{"formula": "Ac₃AlO₆", "sg": "Cmc2₁", "xc": "DFT-HSE06", "magnetic moment per atom [Bohr magnetons per atom]": 0.00}
{"formula": "CrMn5C2", "sg": "Pmn21", "xc": "DFT-PBE", "calculated band-gap energy [eV]": 0.00}